The reaction HfCp(NMe2)3 → C11H22HfN3* + H* (by C-H scission; HfCp(NMe2)3 = (cyclopentadienyl)tris(dimethylamido)hafnium) at a full inhibitor layer of benzaldehyde (bound by benzaldehyde → C7H5O* + ½ H2; 2.0 per nm²), less one molecule per cell, on bare W(110) (1.48 nm² cell) was studied in r2SCAN+rVV10 (remark: an unconfirmed saddle), where its Bader charge on the reacting W atom in the transition state equals 0.38 e, its Bader charge on the reacting C atom in the transition state equals -0.56 e and its Bader charge on the reacting H atom in the transition state equals -0.15 e.